Simulation summary

| Compound | Space group | Case | Functional | Interstitial hydrogen donor depth E_C − E_D [eV] | Acceptor CTL w.r.t. VBM [eV] | Deepest defect level measured from the nearest band edge [eV] |
|---|---|---|---|---|---|---|
| Ba5Te2O11 | Immm, No. 71 | interstitial H atom (H_{i}) | r2SCAN+rVV10, against HSE06's band edges | 1.09 | 3.80 | 1.09 |
| CaMg2S3 | P-3m1, No. 164 | interstitial H atom (H_{i}) | r2SCAN+rVV10, against HSE06's band edges | 1.60 | 2.26 | 1.60 |